First-principles data

[r2SCAN+rVV10] initially clean m-ZrO2(001) with 11.2 HCl/nm² adsorbed (rearranged structure), A = 1.07 nm² per surface cell (remark: a rebuilt layer, which a real surface needn't reach): average Bader atomic charge before the modification, for lifted surface O bonded to 2 of the added H = -1.23 e, mean q_Bader(O) after modification, lifted surface O bonded to 2 added H atoms = -1.22 e, mean bond length before surface treatment for the retained back bonds to zirconium of a lifted surface oxygen atom binding 2 added H = 1.935 Å, average post-modification O–Zr bond distance over the unbroken backbonds of lifted surface O coordinated to 2 added H = 2.290 Å
[r2SCAN+rVV10] tetragonal P42/nmc Hf0.25Zr0.75O2 with Y substituting 6.25% of the cation sites and charge-compensating vacancies on 1.56% of the O sites, zero pressure, one Zr23Hf7Y2O63 SQS: effective CN of O = 3.4, average bond length of O = 2.163 Å
[r²SCAN] amorphous In-Ga-Zn oxide (In:Ga:Zn = 1:3:6), O atom (bonded to 2 Ga and 1 Zn; 2.63 Å from the defect) at an O vacancy (charge 0; the missing O was bonded to 2 Ga and 1 Zn; nearest metals Ga at 1.5 Å, Ga at 1.6 Å, Zn at 2.4 Å, Ga at 3.3 Å and Zn at 3.5 Å) (remark: such values missed their lab check; a learned potential made the glass): ¹⁷O C_Q = 5.37 MHz, electric field gradient asymmetry parameter = 0.48
[optB88-vdW//rev-vdW-DF2] surface dissociation step SiH3OCH(CH3)2* + * → SiH2OCH(CH3)2* + H* on Si/Ti-terminated Ti5Si3(0001) (remark: the same calculation in rev-vdW-DF2 missed its lab check; the program warned about an electronic state; the saddle has no imaginary mode on a rigid slab; the barrier may be too low, as DFT didn't follow the whole path; it probably has a faster way to split; the saddle is mainly another motion than the bond's breaking): activation energy from the adsorbed reactant = 0.37 eV